Calculated properties

CaSn3Se2S2 (P4/mmm) by r²SCAN -> atomic volume 25.7 Å3/atom
D03 Fe3Ga by r²SCAN+rVV10 -> total magnetic moment per atom 1.80 μB/atom
fluorite cadmium fluoride (Fm-3m), -2.4% isotropic strain within the (001) plane by GGA-PBEsol -> E(ε) − E(0) 9.523 meV per atom, mean in-plane stress (negative in compression) -4.965 GPa
InSb3STe2Se3 (Cm) by HSE03 -> calculated bandgap 0.32 eV
InAlN2 (P3m1), +0.5% biaxial strain in the (0001) plane by GGA-PBEsol -> calculated bandgap 0.95 eV; vs measured: Al0.5In0.5N (alloy, wurtzite, P63mc): optical gap = 2.56 eV (film, sputtered on sapphire, degenerate n-type 10^20-10^21 cm-3, Burstein-Moss shifted)
PbSi2 (I4/mmm), constrained to the SnSi2 lattice by GGA-PBEsol -> DOS near E_F (about ±0.2 eV) 0.451 states/eV per atom
BNbC2 (P63mc) by GGA-PBE -> atomic volume 10.4 Å3/atom
PtRhNiAl3 (P3m1) by SevenNet-0 (machine-learned potential) -> E_f -0.92 eV/atom
CuNiTi2F11 (C2/m) by PBE+U -> largest on-site spin moment 1.850 μ_B
Al4Se3S (P3m1) by HSE06@PBE -> calculated bandgap 1.95 eV
3R-molybdenum disulfide by PBE+D3(BJ) -> electron band mass 0.62 m₀; vs measured: MoS2 (P63/mmc): electron mass = 0.85 m_e (approximate, electron-doped surface layer, density of order 1e13 cm-2, ARPES)
TaSi3C2Ge2 (P3m1), at 6 GPa by LDA -> DOS near E_F (about ±0.2 eV) 0.439 states/eV per atom
Sn3GeSi2N8 (Pm) by PET-MAD-S 1.6 (machine-learned potential) -> atomic volume 13.7 Å3/atom
Hg7SSe6 (Imm2) by GGA-PBEsol -> ρ 7.951 g/cc, nearest-neighbor distance averaged over all atoms 2.625 Å, a 4.325 Å, lattice parameter b 30.25 Å, cell parameter along the c axis 6.098 Å, average distance from the Hg site to its 4 nearest neighbors 2.646 Å
CeYCo6B4 (P6/mmm), -3% biaxial strain in the (0001) plane by GGA-PBEsol -> DOS near E_F (about ±0.4 eV) 0.560 states/eV per atom, mean in-plane stress (negative in compression) -11.71 GPa
GaAlNP (P3m1) by LDA (remark: without LO-TO splitting) -> ω_max(Γ) 556 cm-1
Ag2InScF6 (Fm-3m) by GGA-PBEsol -> ρ 5.188 g/cc, nearest-neighbor distance averaged over all atoms 2.242 Å, a 8.557 Å, average distance from the Ag site to its 12 nearest neighbors 3.028 Å
hcp rhodium (P63/mmc), P = 4.5 GPa by GGA-PBEsol -> lowest q = 0 optical phonon frequency ν_opt (minus sign if imaginary) 163.4 cm-1
CaPbO3 (calcium metaplumbate) (I4/mcm) by GGA-PBEsol -> E_f -1.73 eV/atom
Ta2Nb2AsP3 (Pmm2), -1.2% uniaxial strain along [100] by r²SCAN -> E(ε) − E(0) 1.981 meV per atom, longitudinal stress in uniaxial tension (+) or compression (−) -3.226 GPa
Hf2ZrO6 (P-3m1) by GGA-PBE (remark: doubtful: it includes the strain energy of another functional's geometry) -> E_f -3.36 eV/atom
SiWO5 (I4mm), P = 1.5 GPa by GGA-PBE -> atomic volume 14.9 Å3/atom
L12 AgPt3 (Pm-3m) by LDA (remark: doubtful) -> mean magnitude of the group velocity on the Fermi surface 4.164 10⁵ m/s
beta-NbRu, constrained to the HfRu lattice by LDA -> nearest-neighbor distance averaged over all atoms 2.754 Å, average distance from the Nb site to its 8 nearest neighbors 2.754 Å